Calculated properties

Task: estimate the rev-vdW-DF2 result for CH3C(CH2)N adsorbed on CoSi(100) exposing both Co and Si atoms.
Answer: net Bader charge on the adsorbate -1.05 e, work function change on adsorption (one adsorbate per 1.17 nm²) -0.36 eV and highest harmonic wavenumber of the adsorbate 3037 cm-1